## C [Fd-3m], Be on C's site next to Be on C's site, charge 0, spin 1, about C3v symmetry, nucleus: C with 4 C at 1.52 to 1.55 Å, 1.52 Å from the atom with the most spin, mean of 6 alike
DD-PBE0 on HSE06 geometries results
carbon-13 contact hyperfine coupling: -2.14 MHz
¹³C anisotropic hyperfine parameter b (A∥ = a + 2b): 1.63 MHz
net spin within the atom's Voronoi cell: 0.018 electrons

## 4H-SiC [P63mc], Si on C's site next to interstitial C, 4H polytype, charge +1, spin 1/2, on the quasi-cubic site of C, about Cs symmetry, nucleus: C with 1 C at 1.43 Å and 3 Si at 1.81 to 1.85 Å, 1.43 Å from the atom with the most spin
r²SCAN on HSE06 geometries results
remark: this charge is never the stable one; in a test radical the isotropic part was over 25% off the all-electron value
carbon-13 contact hyperfine coupling: -7.14 MHz
¹³C anisotropic hyperfine parameter b (A∥ = a + 2b): 6.54 MHz